DFT results

Ba2F4NbO2 (I4/mmm); PBEsol; density 5.99 g/cm³; states at Fermi level 0.22 per eV per atom
lithium hexafluoroaluminate (R-3c); r²SCAN+rVV10; density 2.32 g/cm³; energy above competing phases 52 meV/atom; cohesive energy 4.85 eV/atom